Computed values

RPBE-D3//r2SCAN+rVV10 predicts that MoCl5/Si0.5Ge0.5(100)-p(2×2), bare surface, buckled dimers (molecular adsorbate, areal density 0.82 nm⁻²) (remark: the same calculation in r2SCAN+rVV10 missed its lab check; the gap nearly closes, so it's sensitive to the cell and method; one random arrangement of the alloy; at best metastable, as a reacted form is lower in r2SCAN+rVV10) has an adsorbate binding energy E_b (more negative = stronger binding) of -2.23 eV.

HSE06 on r2SCAN+rVV10 geometries gives Ga-substituted polar orthorhombic ZrO2 with Ga on 6.25% of cation sites and 1.56% of the O sites vacant to compensate it (on a (001) polar-phase template at +2% epitaxial strain, in its own energetically favored orientation, one Zr30Ga2O63 quasirandom configuration) (remark: not checked against measurements) a film energy relative to the polar orthorhombic phase (Pca2_1) film of -11.5 meV per formula unit.

r2SCAN + one-dimensional multiphonon theory with HSE06 coupling gives a native C interstitial complexed with a P dopant on a C site in 4H-carborundum (quasi-cubic (k) C site, total magnetic moment 0 μB for q = +3 and 1 μB for q = +2, metastable configuration for q = +3) (remark: it has rearranged away from the named sites; the pair isn't bound at some charges; the carrier changes its orbital on the way; one vibration describes it poorly; one charge would lose its carrier to a band; from an extrapolated curve; other routes probably dominate; such values missed their lab check badly, and real capture can be far faster) an electron capture cross-section σ_n at 300 K via direct multiphonon emission, defect charge q = +3 before capture of 3.7e-22 cm².

r2SCAN+rVV10 gives tetragonal (P42/nmc) HfO2 with La on 6.25% of the cation sites and V on 6.25% of the cation sites (stress-free, one quasi-random Hf28La2V2O64 cell) (remark: the tetragonal cell is distorted, and is tetragonal only on average) an effective coordination number of La of 7.7, an average length of bonds to La of 2.417 Å, an effective coordination number of Hf of 6.5, an average length of bonds to Hf of 2.132 Å, an effective coordination number of V of 4.0 and an average length of bonds to V of 1.741 Å.